## Ni3Pd2Pt3 (C2/m)
DFT (r2SCAN) results
total magnetic moment per atom: 0.55 μB per atom

## La2CoP (Amm2)
DFT (r2SCAN) results
total magnetic moment per atom: 0.06 μB per atom

## Na8EuSn6 (P2_1/m)
DFT (r2SCAN) results
total magnetic moment per atom: 0.00 μB per atom

## Mn2Ru (Fd-3m)
DFT (r2SCAN) results
total magnetic moment per atom: 0.00 μB per atom

## TaCrMn (Imma)
DFT (r2SCAN) results
total magnetic moment per atom: 0.00 μB per atom

## LaPu2I6 (C2/m)
r2SCAN+rVV10 results
total magnetic moment per atom: 1.35 μB per atom

## PuPd2PH (Cmcm)
DFT (r2SCAN) results
total magnetic moment per atom: 0.00 μB per atom

## TaVB4 (P6/mmm)
DFT (r2SCAN) results
total magnetic moment per atom: 0.00 μB per atom

## Zr8Co2IrCu (C222)
DFT (r2SCAN) results
total magnetic moment per atom: 0.03 μB per atom

## BeB12C2 (R-3m)
DFT (r2SCAN) results
total magnetic moment per atom: 0.00 μB per atom

## BiFe2OsO8 (Cmmm)
r2SCAN+U results
total magnetic moment per atom: 0.00 μB per atom

## LaNpO2Cl2 (P4mm)
r2SCAN+U results
total magnetic moment per atom: 0.67 μB per atom

## Pb3EuI8 (R-3m)
r2SCAN+rVV10 results
total magnetic moment per atom: 0.58 μB per atom

## rhombohedral Cr2Se3
DFT (r2SCAN) results
total magnetic moment per atom: 1.20 μB per atom

## BaHgPaBr6 (P-31c)
r2SCAN+rVV10 results
total magnetic moment per atom: 0.11 μB per atom

## La2CoRu3 (R-3m)
DFT (r2SCAN) results
total magnetic moment per atom: 0.14 μB per atom